| Compound | Symmetry | Case | Method | Remark | Result | experiment |
|---|---|---|---|---|---|---|
| WGeSi | I4mm | - | PET-OMat-S (machine-learned potential) | - | wavenumber of the lowest-lying optical phonon at the Brillouin zone centre (negative if imaginary) 174.1 cm⁻¹ | - |
| copper tungsten sulfide (Cu₂WS₄) | P-42m | sheet, 2 layers | vdW-DF-cx | - | electron affinity χ 4.3 eV | - |
| MgHg₂S₂Se | P3m1 | (11-20) slab, 4.3 Å film | DFT (PBE) | - | nearest-neighbor distance averaged over all atoms 2.422 Å; distance between the top and bottom atomic planes of the slab 2.922 Å; separation of the closest pair of atoms 2.362 Å | - |
| stishovite (silica) | - | (0 0 1) slab, 5.4 Å film | DFT (PBEsol) | doubtful: it includes the strain energy of another functional's geometry | surface formation energy 1.8 J/m² | SiO2 (amorphous): mean surface energy 0.259 J/m² (296 K, surface enthalpy, dried precipitated silica gel, heat of solution calorimetry) |
| ordered WS₁.₂₅Se₀.₇₅ | P3m1 | V_Se⁰ (site 3 of 3), 36-atom cell | HSE06@PBE | - | calculated largest spacing between adjacent energy levels near the Fermi level 1.304 eV; calculated HOMO-LUMO gap 1.304 eV | - |
| CoNi₂Si₆ | P-3m1 | Si_Ni⁰, 36-atom cell, from the pure elements | DFT-LDA | doubtful: it includes the strain energy of another functional's geometry | defect formation enthalpy ΔH_f 2.8 eV | - |
| MoCrSi₂ | P2₁ | - | DFT-LDA | doubtful: it includes the strain energy of another functional's geometry | enthalpy of formation -0.3 eV per atom | - |
| cubic germanium telluride | - | - | DFT-LDA | doubtful: the gap is so narrow that the bands may be crossed or inverted | calculated bandgap 0.1 eV | GeTe (amorphous): optical gap 0.7 eV (298 K, Tauc gap) |